Compound; Case; Theory; Remark; Result
amorphous In-Ga-Zn oxide (In:Ga:Zn = 1:2:1); "Ga atom (bonded to 4 O; 3.71 Å from the defect) at interstitial H (charge -1; as a hydroxyl; nearest metals Ga at 2.4 Å, In at 2.5 Å, Ga at 2.8 Å, Ga at 2.9 Å and In at 3.0 Å)"; HSE06 on r2SCAN geometries; "such values missed their lab check; a learned potential made the glass; it may ionize in a larger cell; metals trap two of the electrons, and in HSE06 such forms are almost never as stable as charge +1; includes a lasting rearrangement of the glass"; quadrupole coupling C_Q of ⁷¹Ga 19.1 MHz
capacitor at V = 0 (film: wurtzite AlN (0001), both electrodes: HfN (111) with Hf termination); sharp-interface monodomain model, 8 cation planes, HfN (NaCl prototype, Fm-3m) strained to the film's in-plane cell; TASK on r2SCAN+rVV10 geometries; "the same calculation in r2SCAN+rVV10 missed its lab check; includes any change in the interface's bonding"; change in the electron barrier on polarization switching (pointing away from the electrode minus toward it) -1.73 eV